DFT results

At the BEEF-vdW level, ordered Hf₀.₅Ti₀.₅Te₂ [P2/m] (at 1.5 GPa) shows a volume per atom of 28.6 Å³ per atom.